Computed values

ordered Hf$_{0.5}$Zr$_{0.5}$Au$_{2}$(100) surface (space group P4/mmm, #123), terminated by half a plane of HfAu$_{2}$, with ZrAu$_{2}$ beneath | r2SCAN | outward relaxation of surface Hf atoms relative to the slab center -0.51 Å | outward relaxation of surface Au atoms relative to the slab center -0.24 Å
GdH$_{3}$ (gadolinium trihydride) (space group P6$_{3}$/mmc, #194), (0001) surface, H-terminated, with GdH beneath | r2SCAN | outward relaxation of surface H atoms relative to the slab center 0.02 Å
TmCuGe(0001) surface (space group P6$_{3}$/mmc, #194), terminated by half a plane of Tm, with CuGe beneath | r2SCAN | outward relaxation of surface Tm atoms relative to the slab center -0.34 Å
BaCdSb$_{2}$(101) surface (space group I4/mmm, #139), terminated by half a plane of Sb, with Sb and Cd beneath | r2SCAN+rVV10 | outward relaxation of surface Sb atoms relative to the slab center -0.17 Å